Calculated properties

- ReSSe (R3m): PBE+D3(BJ) density of states within about 0.2 eV of the Fermi level 0.680 states/eV per atom, mean Fermi velocity 3.577 10⁵ m/s
- hexagonal Ni₂In: LDA density of states within about 0.2 eV of the Fermi level 0.670 states/eV per atom
- Li₃Ag intermetallic (Fm3̄m), biaxially strained by +2.4% in the (001) plane, cell otherwise fixed: LDA density of states within about 0.2 eV of the Fermi level 0.381 states/eV per atom, mean Fermi velocity 7.403 10⁵ m/s
- La₂BiTiO₆ (lanthanum bismuth titanium oxide) (P4/mmm), at 8 GPa: PBE (remark: doubtful) density of states within about 0.2 eV of the Fermi level 0.543 states/eV per atom
- Rb₂BiPb₃ intermetallic (R3̄m): r²SCAN (remark: doubtful) density of states within about 0.2 eV of the Fermi level 0.495 states/eV per atom
- Sn2GeSi (R3m), +2.4% uniaxial strain along [11-20]: WC density of states within about 0.2 eV of the Fermi level 0.196 states/eV per atom, mean Fermi velocity 5.005 10⁵ m/s
- Sn (tin) (P6₃/mmc): r²SCAN density of states within about 0.2 eV of the Fermi level 0.026 states/eV per atom, shear modulus (Hill average) 25.55 GPa, Young's modulus (Hill average) 64.06 GPa, elastic constant C11 80.25 GPa, elastic constant C12 28.25 GPa, elastic constant C13 20.84 GPa [experimental value: Sn (tetragonal, I41/amd): shear modulus = 20.4 GPa (polycrystal); Sn (β, I41/amd): Young's modulus = 50 GPa (298 K)]
- HfTi₂CN₂ (P3m1): PBEsol density of states within about 0.2 eV of the Fermi level 0.351 states/eV per atom
- hexagonal vanadium disilicide, -2.4% [112̄0] uniaxial strain, lateral dimensions fixed: PBEsol density of states within about 0.2 eV of the Fermi level 0.584 states/eV per atom, energy relative to the unstrained cell 9.585 meV/atom, uniaxial stress, positive in tension -10.33 GPa
- WCu intermetallic (R3̄m): PBE density of states within about 0.2 eV of the Fermi level 0.637 states/eV per atom, mean Fermi velocity 5.650 10⁵ m/s
- ZrWS₄ (zirconium tungsten sulfide) (P2/m): rev-vdW-DF2 density of states within about 0.2 eV of the Fermi level 0.536 states/eV per atom
- NbW₂Mo₃ intermetallic (C2/m), biaxially strained by +1.6% in the (010) plane, cell otherwise fixed: r²SCAN density of states within about 0.2 eV of the Fermi level 0.440 states/eV per atom, energy relative to the unstrained cell 14.75 meV/atom, mean in-plane stress, positive in tension 9.114 GPa